Re2C [P63/mmc], Mn substituting for Re, 1 in 16 by RPBE (remark: doubtful: it includes the strain energy of another functional's geometry) -> substitution energy 0.36 eV
Cd2GeSiO6 [R3, no. 146], bismuth dopant on a silicon site, 1 in 4 by WC (remark: doubtful: it includes the strain energy of another functional's geometry) -> substitution energy 6.48 eV
SnSi3Ge4 [P3m1, no. 156], phosphorus dopant on a germanium site (site 3 of 4), 1 in 16 by PBEsol -> substitution energy 0.40 eV
InGa3Se4 [P3m1], Cl substituting for Se (site 3 of 4), 1 in 16 by PBE+rVV10L (remark: doubtful: it includes the strain energy of another functional's geometry) -> substitution energy 0.54 eV
RuCo5Al6 [P4/mmm, no. 123], manganese dopant on a cobalt site (site 1 of 3), 1 in 10 by PET-OMat-S (machine-learned potential) -> substitution energy 0.91 eV
B20 RuSi, gallium dopant on a silicon site, 1 in 16 by PBEsol -> substitution energy 0.87 eV
ilmenite-type LiNbO3 [R-3], Cd substituting for Li, 1 in 8 by MACE-MPA-0 (machine-learned potential) -> substitution energy 2.43 eV
demicheleite-(I) (BiSI), chlorine dopant on a sulfur site, 1 in 8 by LDA (remark: doubtful: it includes the strain energy of another functional's geometry) -> substitution energy 0.07 eV